{"compound": "BiFe2O5Rb", "space_group": "P2/c, monoclinic", "method": "r2SCAN+rVV10", "cell volume per atom [Å³/atom]": 14.9}
{"compound": "CuCrTeSe", "space_group": "P3m1", "method": "r2SCAN+rVV10", "max. atomic moment [μ_B]": 3.13, "μ_0M_s [T]": 0.45, "abs(P(E_F)) [%]": 88, "E(lowest non-FM order) − E(FM) [meV per magnetic atom]": 2}